* Ni4AuCuSn2 [R-3m]: PBEsol density of states within about 0.4 eV of the Fermi energy 0.532 states/eV per atom
* hexagonal ReB2 [P63/mmc]: LDA density of states within about 0.4 eV of the Fermi energy 0.212 states/eV per atom
* NbWSe2Te2 [P3m1]: PBE+D3(BJ) density of states within about 0.4 eV of the Fermi energy 0.468 states/eV per atom
* CuPt-ordered Ga2AsSb [R3m], As-site Si, 1 in 7: PBEsol density of states within about 0.4 eV of the Fermi energy 0.127 states/eV per atom
* Pt3CuAl4 [R3], Cu-site Cd, 1 in 4: PBEsol density of states within about 0.4 eV of the Fermi energy 0.250 states/eV per atom
* MgAl3B8 [P6/mmm]: PBE+D3(BJ) (remark: doubtful) density of states within about 0.4 eV of the Fermi energy 0.102 states/eV per atom
* LaB2C2 [P4/mbm]: r2SCAN density of states within about 0.4 eV of the Fermi energy 0.179 states/eV per atom
* Mg6SnAs [Amm2], neutral Mg vacancy defect (next to 10 Mg and 2 Sn), 32-atom cell: LAK density of states within about 0.4 eV of the Fermi energy 0.324 states/eV per atom